Computed values

Formula; Space group; Case; Theory; Result
ZnNi₄O₈; R3̄m; -; G0W0 from HSE06; "minimum spin-conserving direct band gap (HSE06+G0W0) 1.65 eV; CBM exchange splitting (G0W0, HSE06 starting point) 0.00 eV; G0W0 quasiparticle band gap with an HSE06 starting point 1.64 eV; VBM spin splitting (G0W0, HSE06 starting point) 0.00 eV"
AgGaGeS₄; P1; -; DFT-r2SCAN; "shear modulus μ 17 GPa; elastic modulus 43.2 GPa"
Nd₄ZnS₃; I4/mmm; -; DFT-r2SCAN; enthalpy of formation -1.8 eV per atom
Gd₂Ni₂Al; Immm; (011) surface plane; DFT-r2SCAN; E_surf 1.3 J/m2